First-principles data

PET-OMat-S (machine-learned potential) predicts that Cd2SSnTe2 [P-3m1] has a ΔH_f of -0.32 eV atom⁻¹.
rVV10 gives C10H4Cl2N4Se4 [P2_1/c] a ΔH_f of 0.10 eV atom⁻¹.
HSE gives PbS3V [Cmc2_1] (FM) (remark: doubtful: it includes the strain energy of another functional's geometry) a ΔH_f of -0.76 eV atom⁻¹.
r²SCAN predicts that In3Mn2Ni [P4/mmm] has a ΔH_f of -0.04 eV atom⁻¹.
AM05 gives CGa2Lu4 [I4/mmm] (remark: doubtful: it includes the strain energy of another functional's geometry) a ΔH_f of -0.43 eV atom⁻¹.
LAK predicts that Cl4H2Sn2 [P2_1/c] (remark: doubtful: it includes the strain energy of another functional's geometry) has a ΔH_f of -0.71 eV atom⁻¹.
RPA@r²SCAN predicts that AsIrS [Pmn2_1] has a ΔH_f of -0.69 eV atom⁻¹.
rVV10 predicts that BrCl2I [P-1] has a ΔH_f of -0.49 eV atom⁻¹.